Simulation summary

1. Pu5Ir3 in I4/mcm: r²SCAN ρλ product along the least favorable axis 40.5 ×10⁻¹⁶ Ω m²
2. Cr2ZnC in P63/mmc: r²SCAN ρλ product along the least favorable axis 82.4 ×10⁻¹⁶ Ω m²
3. Y2Zn4Ga3Al in P-4m2: r²SCAN ρλ product along the least favorable axis 24.8 ×10⁻¹⁶ Ω m²
4. Co₉MnV₂ in P4/mmm, #123: r²SCAN ρλ product along the least favorable axis 20.1 ×10⁻¹⁶ Ω m², current spin polarisation P -25 %
5. CuPd₂Y₂ in Immm, #71: r²SCAN ρλ product along the least favorable axis 25.8 ×10⁻¹⁶ Ω m²
6. Ga₃Ir₂Sc in Cmcm, #63: r²SCAN ρλ product along the least favorable axis 19.9 ×10⁻¹⁶ Ω m²
7. YIrIn4 in Pmma: r²SCAN ρλ product along the least favorable axis 47.2 ×10⁻¹⁶ Ω m²
8. Zr₂BaN₃ in Immm, #71: r²SCAN ρλ product along the least favorable axis 33.5 ×10⁻¹⁶ Ω m²
9. AuY₃C₂ in P6₃/mmc, #194: r²SCAN ρλ product along the least favorable axis 786 ×10⁻¹⁶ Ω m²
10. Sn₅Ca in Immm, #71: r²SCAN ρλ product along the least favorable axis 22.9 ×10⁻¹⁶ Ω m²
11. Al₂PdNi₉ in P4/mmm, #123: r²SCAN ρλ product along the least favorable axis 14.0 ×10⁻¹⁶ Ω m², current spin polarisation P 45 %
12. Ga₃Mo₄V₂C₃ in C2/c, #15: r²SCAN ρλ product along the least favorable axis 34.0 ×10⁻¹⁶ Ω m²
13. In₃Nb₄Y₂C₃ in C2/c, #15: r²SCAN ρλ product along the least favorable axis 43.0 ×10⁻¹⁶ Ω m²
14. Au₂AgCa₆ in Immm, #71: r²SCAN ρλ product along the least favorable axis 32.7 ×10⁻¹⁶ Ω m²
15. Rh₂Sr₂Sb in C2/c, #15: r²SCAN ρλ product along the least favorable axis 96.7 ×10⁻¹⁶ Ω m²
16. Ga₂ZnAuY in I4̄m2, #119: r²SCAN ρλ product along the least favorable axis 15.3 ×10⁻¹⁶ Ω m²